DFT results

Calculations on a (0001) slab of Au$_{2}$Ba$_{3}$ [R$\bar{3}$] (top layer 3 Ba, then 3 Au and, on the other side, top layer Ba, then 3 Ba) with DFT (r2SCAN) yield a mean specific surface energy of 0.43 J m⁻² and an average isotropic surface stress (positive = tensile) of 0.6 N/m. With r2SCAN+rVV10, we obtain for the (100) surface of Mg3Hg2Se5 [I-4m2] (ending in Mg3Hg2Se5 over Mg3Hg2Se5) an energy of filled surface states above the top of the valence band of 0.11 eV and a scalar surface stress ½ Tr f (positive if tensile) of 0.2 N/m. Calculations on V$_{O}$ in IrO$_{6}$Y$_{3}$ [R$\bar{3}$] (Wyck. 18f, x/a = 0.04, y/b = 0.21, z/c = 0.4) with r2SCAN with HSE06 band edges (remark: further charges may be stable) yield a (0/+) donor level above the valence band of 0.90 eV and a (0/+) donor level below the conduction band of 2.95 eV. Calculations on the (001) surface of CaIrGe3 [I4mm] (ending in half a plane of Ge over 2 Ge and, on the other side, ending in half a plane of Ge over Ca) with DFT (r2SCAN) yield a mean specific surface energy of 1.27 J m⁻² and an average isotropic surface stress (positive = tensile) of 0.0 N/m. Calculations on Pb$_{Bi}$ in Ba$_{2}$BiInS$_{5}$ [Cmc2$_{1}$] (in the growth regime where the defect forms most readily) with r2SCAN+rVV10 with HSE06 band edges yield a formation energy with the Fermi level at midgap of 0.04 eV. With r2SCAN+rVV10 with HSE06 band edges, we obtain for Ga$_{Cd}$ in CdGa$_{4}$Sb$_{4}$Se [R3m] (in the growth regime where the defect forms most readily) a formation energy with the Fermi level at midgap of 0.63 eV. Calculations on a (001) slab of Ag$_{2}$HgSe$_{2}$SnTe$_{2}$ [C2] (top layer a half-occupied layer of Hg, then Te, from the bulk band edges) with r2SCAN+rVV10 yield an ionization potential (IP) of 5.14 eV. Calculations on a neutral S vacancy in ottemannite Sn2S3 [Pnma] (site 4c at 0.28 0.25 0.71, S-rich) with r2SCAN+rVV10 yield an unrelaxed defect formation energy of 2.57 eV and a change in net magnetic moment of 0.0 Bohr magnetons. With DFT (r2SCAN), we obtain for a (010) slab of CaNiSi$_{2}$ [Cmcm] (top layer Ni, then 2 Si) a vacuum work function of 4.60 eV. Calculations on the (001) surface of YPdPtSi2 [P4/nmm] (ending in Si over 2 Pd) with DFT (r2SCAN) yield a vacuum work function of 4.60 eV. With DFT (r2SCAN), we obtain for a (11$\bar{2}$) slab of Ge$_{2}$Pd$_{13}$ [P$\bar{1}$] (top layer Ge2Pd13, then Ge2Pd13) an outward relaxation of surface Ge atoms relative to the slab center of -0.13 angstrom. With r2SCAN+rVV10 with HSE06 band edges, we obtain for H vacancy in C14H13N5O5 [P-1] (site 2i at 0.32 0.48 0.48, in equilibrium with the phases into which the crystal would decompose) (remark: further charges may be stable) a formation energy with the Fermi level at midgap of 0.92 eV. With DFT (r2SCAN), we obtain for a (001) slab of CuO$_{8}$W$_{2}$Yb [P2/c] (top layer a half-occupied layer of YbCu, then O) an atom-projected moment m of the Yb atoms closest to the surface of 0.44 Bohr magnetons. Calculations on the H$_{i}$-N$_{O}$ associate in α-quartz O$_{2}$Si [P3$_{2}$21] with hybrid DFT (HSE06) yield a total magnetic moment in charge state +1 of 1 Bohr magnetons and a total magnetic moment in charge state 0 of 0 Bohr magnetons. Calculations on a (100) slab of Ba$_{2}$NiO$_{6}$Os [Fm$\bar{3}$m] (top layer a half-occupied layer of Ba$_{2}$O$_{2}$, then NiOsO$_{4}$) with DFT (r2SCAN) yield a surface energy of 1.22 J m⁻². Calculations on P$_{Si}$ in N$_{2}$OSi$_{2}$ [Cmc2$_{1}$] with hybrid DFT (HSE06) (remark: some electrons of P_Si(-3) may be the host's own) yield a total magnetic moment in charge state -3 of 0 Bohr magnetons. Calculations on O$_{F}$ in rutile F$_{2}$Mg [P4$_{2}$/mnm] with hybrid DFT (HSE06) yield a (-/0) acceptor level above the valence band of 5.20 eV and a (-/0) acceptor level below the conduction band of 4.27 eV. With hybrid DFT (HSE06), we obtain for a (001) slab of BaMo$_{3}$O$_{10}$ [P2$_{1}$/c] (top layer O, then O and Ba, from the bulk band edges) a CBM depth below vacuum of 4.02 eV. With DFT (r2SCAN), we obtain for a (010) slab of FeN$_{2}$ [Pnnm] (top layer N, then Fe) an outward relaxation of surface N atoms relative to the slab center of -0.57 angstrom. Calculations on Nb$_{Zr}$ in S$_{3}$SeZr$_{2}$ [C2/m] (4i Wyckoff site with reduced coordinates (0.25, 0, 0.12)) with r2SCAN+rVV10 with HSE06 band edges yield a (0/+) donor level above the valence band of 0.92 eV, a (0/+) donor level below the conduction band of 0.42 eV, a (-/0) acceptor level above the valence band of 1.17 eV and a (-/0) acceptor level below the conduction band of 0.17 eV. Calculations on Cl$_{O}$ in BaO$_{4}$W-II (4e site (0.14, 0.75, 0.71)) with r2SCAN with HSE06 band edges (remark: further charges may be stable) yield a (0/+) donor level above the valence band of 3.86 eV and a (0/+) donor level below the conduction band of 1.28 eV. Calculations on interstitial H in Bi2MgO4 [C2/m] with DD-RSH-CAM yield a (-/+) transition level above the valence band of 3.68 eV and a (-/+) transition level below the conduction band of 0.39 eV. With DFT (r2SCAN), we obtain for a (001) slab of Tutton salt Tl$_{2}$Zn(SO$_{4}$)$_{2}$·6H$_{2}$O (top layer H (out of OH$_{2}$), then a half-occupied layer of H, OH (out of OH$_{2}$), 2 O, H, Tl, O, SH, O, O, H, ZnO$_{2}$, H, O, O, SH, O, Tl, H, 2 O, OH$_{2}$, 2 H, OH$_{2}$ and 2 O) a surface energy of 0.29 J m⁻². Calculations on the Be$_{i}$-P$_{N}$ associate in GaN with hybrid DFT (HSE06) yield an E$_{bind}$ for P$_{N}^{0}$ + Be$_{i}^{2+}$ -> (P$_{N}$–Be$_{i}$)$^{2+}$ (energy cost of separating the pair) of 0.07 eV.